Simulation summary

## AuGaAl [F-43m]
r2SCAN results
D(EF): 0.28 per eV per atom

## AlB2 [P6/mmm]
r2SCAN results
D(EF): 0.12 per eV per atom

## V5NiPd4 [P4/mmm]
r2SCAN results
D(EF): 0.91 per eV per atom

## CaCu3Ga2 [P6/mmm]
r2SCAN results
D(EF): 0.36 per eV per atom

## Cr3FeIr12 [P4/mmm]
r2SCAN results
D(EF): 0.81 per eV per atom

## Ca3Bi2Sb [P63/mcm]
r2SCAN+rVV10 results
D(EF): 0.27 per eV per atom

## Ti5VGa3 [P63/mcm]
r2SCAN results
D(EF): 0.66 per eV per atom

## TaNb2 [I4/mmm]
r2SCAN results
D(EF): 1.31 per eV per atom

## Sc2MgRh4Al [P4/mmm]
r2SCAN results
D(EF): 0.30 per eV per atom

## Pd8AlSb2 [Immm]
r2SCAN results
D(EF): 0.31 per eV per atom

## CePdTl [P-62m]
r2SCAN results
D(EF): 0.86 per eV per atom

## Y3Sc [Cmcm]
r2SCAN results
D(EF): 0.88 per eV per atom

## Y2BC2 [I4/mmm]
r2SCAN results
D(EF): 0.47 per eV per atom

## ScMgPdPt [P4mm]
r2SCAN results
D(EF): 0.44 per eV per atom

## SrPd4SbP2 [P4/mmm]
r2SCAN results
D(EF): 0.46 per eV per atom

## Y4NiCu3 [Pmm2]
r2SCAN results
D(EF): 0.71 per eV per atom

## beta-CeS2
r2SCAN results
D(EF): 0.035 per eV per atom

## BaYCuSi3 [Fmmm]
r2SCAN results
D(EF): 0.46 per eV per atom

## Ni3Ga4 [Ia-3d]
r2SCAN results
D(EF): 0.39 per eV per atom

## Ag4SnF10 [I4/m]
r2SCAN results
D(EF): 0.39 per eV per atom

## BaInGa2Sn [Imm2]
r2SCAN results
D(EF): 0.23 per eV per atom

## TaPdZn2 [P4/mmm]
r2SCAN results
D(EF): 0.37 per eV per atom

## Ti2AgAu [Pmma]
r2SCAN results
D(EF): 0.52 per eV per atom

## VPd6Tl [P4/mmm]
r2SCAN results
D(EF): 0.56 per eV per atom